Simulation summary

amorphous In-Ga-Zn oxide (In:Ga:Zn = 1:1:2), O atom (bonded to 1 In, 1 Ga and 1 Zn at 1.80 to 2.14 Å), defect-free, quenched sample 4 / LAK on r2SCAN geometries (remark: such values missed their lab check; a learned potential made the glass) / quadrupole coupling C_Q of ¹⁷O 5.25 MHz
a-InGaZnO4 at a low density of 4.75 g/cm³, O atom (bonded to 1 In and 3 Zn at 1.98 to 2.07 Å), undefected host, quenched structure no. 5 / LAK on r2SCAN geometries (remark: such values missed their lab check; a learned potential made the glass) / quadrupole coupling C_Q of ¹⁷O 2.77 MHz
amorphous In-Ga-Zn oxide (In:Ga:Zn = 3:1:2), O atom (bonded to 2 In, 1 Ga and 1 Zn at 1.93 to 2.20 Å), defect-free, quenched sample 7 / r2SCAN (remark: such values missed their lab check; a learned potential made the glass) / quadrupole coupling C_Q of ¹⁷O 1.05 MHz / field-gradient asymmetry η 0.87
indium zinc oxide (amorphous, 1 In per 1 Zn), O atom (bonded to 3 In and 1 Zn; 2.64 Å from the defect) at an O vacancy holding one H (charge -1; as H on metal; the missing O was bonded to 2 In and 1 Zn; nearest metals In at 1.9 Å, Zn at 2.1 Å, In at 2.2 Å, In at 3.2 Å and Zn at 3.6 Å) / r2SCAN (remark: such values missed their lab check; a learned potential made the glass; the structure isn't a minimum in HSE06; it may ionize in a larger cell; metals trap two of the electrons, and in HSE06 such forms are almost never as stable as charge +1) / quadrupole coupling C_Q of ¹⁷O 2.16 MHz / field-gradient asymmetry η 0.31
indium gallium oxide (amorphous, 1 In per 2 Ga), O atom (bonded to 2 In and 1 Ga; 3.18 Å from the defect) at an O vacancy holding one H (charge +1; as H on metal; the missing O was bonded to 4 In; nearest metals In at 2.1 Å, In at 2.2 Å, In at 2.3 Å, Ga at 3.3 Å and In at 3.6 Å) / HSE06 on r2SCAN geometries (remark: such values missed their lab check; a learned potential made the glass) / quadrupole coupling C_Q of ¹⁷O 5.23 MHz
amorphous In-Ga-Zn oxide (In:Ga:Zn = 2:1:1), O atom (bonded to 3 In and 1 Zn; 3.44 Å from the defect) at an O vacancy holding two H (charge +2; as one H on metal and a hydroxyl; the missing O was bonded to 4 In; nearest metals In at 2.0 Å, In at 2.3 Å, In at 2.4 Å, In at 2.7 Å and In at 3.6 Å) / HSE06 on r2SCAN geometries (remark: such values missed their lab check; a learned potential made the glass) / quadrupole coupling C_Q of ¹⁷O -3.95 MHz
amorphous Ga-Zn oxide (Ga:Zn = 2:1), O atom (bonded to 2 Ga and 1 Zn; 3.06 Å from the defect) at interstitial H (charge -1; as a hydroxyl; nearest metals Zn at 2.6 Å, Zn at 2.6 Å, Zn at 2.6 Å, Zn at 2.7 Å and Zn at 2.7 Å) / r2SCAN (remark: such values missed their lab check; a learned potential made the glass; metals trap two of the electrons, and in HSE06 such forms are almost never as stable as charge +1; includes a lasting rearrangement of the glass; the sign means little, as η is near 1) / quadrupole coupling C_Q of ¹⁷O 5.11 MHz / field-gradient asymmetry η 0.92
amorphous In-Ga-Zn-O (In:Ga:Zn = 1:2:1), O atom (bonded to 2 In and 2 Ga at 1.87 to 2.48 Å), undefected host, quenched structure no. 4 / r2SCAN with semicore states (remark: such values missed their lab check; a learned potential made the glass) / quadrupole coupling C_Q of ¹⁷O 3.00 MHz
indium gallium oxide (amorphous, 1 In per 5 Ga), O atom (bonded to 3 Ga; 3.47 Å from the defect) at an O vacancy (charge +2; the missing O was bonded to 3 Ga; nearest metals Ga at 1.7 Å, Ga at 2.1 Å, Ga at 2.2 Å, Ga at 2.4 Å and Ga at 3.2 Å) / LAK on r2SCAN geometries (remark: such values missed their lab check; a learned potential made the glass) / quadrupole coupling C_Q of ¹⁷O 4.51 MHz
indium gallium oxide (amorphous, 3 In per 1 Ga), O atom (bonded to 3 In; 3.08 Å from the defect) at an O vacancy holding one H (charge -1; as H on metal; the missing O was bonded to 1 In and 2 Ga; nearest metals Ga at 1.7 Å, Ga at 1.9 Å, In at 2.0 Å, In at 3.2 Å and Ga at 3.2 Å) / LAK on r2SCAN geometries (remark: such values missed their lab check; a learned potential made the glass; it may ionize in a larger cell; metals trap two of the electrons, and in HSE06 such forms are almost never as stable as charge +1) / quadrupole coupling C_Q of ¹⁷O 4.87 MHz
amorphous In-Ga-Zn-O (In:Ga:Zn = 1:1:4), O atom (bonded to 4 Zn at 1.95 to 2.05 Å), undefected host, quenched structure no. 3 / HSE06 on r2SCAN geometries (remark: such values missed their lab check; a learned potential made the glass) / quadrupole coupling C_Q of ¹⁷O -2.05 MHz
amorphous In-Ga-Zn-O (In:Ga:Zn = 2:2:1), O atom (bonded to 2 In and 2 Ga at 1.99 to 2.31 Å), undefected host, quenched structure no. 5 / r2SCAN with semicore states (remark: such values missed their lab check; a learned potential made the glass) / quadrupole coupling C_Q of ¹⁷O 1.94 MHz